Computed values

According to optB86b-vdW on r²SCAN geometries, a neutral Al vacancy in RhAl in Pm-3m (rich limits set by the pure elements or spontaneous vacancies, ignoring other compounds) (remark: not checked against measurements) has a defect formation energy (Rh-rich) of 0.00 eV and a defect formation energy (Al-rich) of 1.73 eV. At the HISS level, the N_Ge–Sn_Ge complex in germanium (Ge) (net spin 1 μB at charge 0 and 0 μB at charge -1) (remark: other motions may carry the capture; the carrier moves to other atoms on the way, and a lower barrier may exist; one vibration describes it poorly; such barriers missed their lab check, and real ones can be far lower) shows a nonradiative electron capture barrier in the Marcus approximation, charge state 0 before capture of 0.03 eV. At the PBEsol ΔSCF on r²SCAN+rVV10 geometries level, a Mo atom (bonded to 6 C, and to 2 Ta of the surface) of intact adsorbed Mo(CO)6 on pristine Ta(110) (coverage 0.81 per nm²) (remark: not checked against measurements; less sure for a transition metal in a compound) shows a Mo 3d5/2 core-level shift vs. Mo bonded to 6 C in gaseous molybdenum hexacarbonyl (adsorbate-free surface work function added) of -1.87 eV. At the PBEsol level, the band of the Al-C stretch of C bonded to Al and O (one mode per cell) at the reacting site after the step Mo(CO)6 → Mo(CO)5* + CO* on bare Al(111) surface (1.1 nm² cell) (remark: not checked against measurements; the product may have lower forms) shows a surface-normal component of the infrared intensity per cell of 0.1 km/mol. At the HSE06 on r²SCAN geometries level, an O atom (bonded to 1 In and 2 Ga; 2.63 Å from the defect) at an O vacancy (charge +2; the missing O was bonded to 2 In and 1 Ga; nearest metals Ga at 2.3 Å, In at 2.5 Å, In at 2.5 Å, Ga at 2.6 Å and In at 2.9 Å) in amorphous indium-gallium oxide (3:1 In:Ga) (remark: such values missed their lab check; a learned potential made the glass) shows a ¹⁷O quadrupolar coupling constant C_Q of 4.52 MHz. At the r²SCAN+rVV10 level, a 4-atom Zn cluster on monolayer MoSe2 (unreacted with the surface) (remark: this method missed its lab check) shows an E_upright/heaped − E_flat of -0.13 eV. At the binary-encounter-Bethe (BEB) theory on G0W0 levels//ωB97X-D3(BJ) level, gaseous CH2FCF2 (name: 1,1,2-trifluoroethyl radical) (remark: not checked against measurements) shows a kiz (Maxwellian, Te = 2 eV) of 5.3e-17 m³/s, a kiz (Maxwellian, Te = 3 eV) of 5.4e-16 m³/s, a kiz (Maxwellian, Te = 5 eV) of 4.7e-15 m³/s and a kiz (Maxwellian, Te = 10 eV) of 3.4e-14 m³/s. At the PW6B95-D3(BJ)//ωB97X-D3(BJ) level, the product complex for the gas-phase ligand-exchange reaction WH2F4 + BH3 → WH3F3 + BH2F (singlet) (remark: not checked against measurements) shows a relative enthalpy at 298 K (vs. separated reactants) of -141.2 kJ mol⁻¹.